[transition-state theory on optB88-vdW//r2SCAN+rVV10] clean Ru(0001) surface, reaction Ru(PhEt)(Et-chd) → Ru(PhEt)* + Et-chd* (Ru(PhEt)(Et-chd) = (1-ethyl-1,4-cyclohexadiene)(ethylbenzene)ruthenium) at a full inhibitor layer of acetic acid (bound by AcOH → C2H3O2* + ½ H2; 7.6 per nm²), less one molecule per cell,, supercell area 1.57 nm², p_gas = 10 Pa (remark: not checked against measurements; a surface atom is drawn up, over an unknown barrier; from a constrained structure, not a true saddle; its electronic state is in doubt; the final products' energy is unknown; with estimated vibrations): log10 of the net turnover frequency in s⁻¹ at 150 °C, neglecting competing reactions = -77.5, log10 of the net turnover frequency in s⁻¹ at 250 °C, neglecting competing reactions = -62.7, log10 of the net turnover frequency in s⁻¹ at 350 °C, neglecting competing reactions = -52.7